First-principles data

(100) TiVAs surface in #129, 5.3 Å thick
functional: r2SCAN+D3(BJ)+SOC
WF: 4.08 eV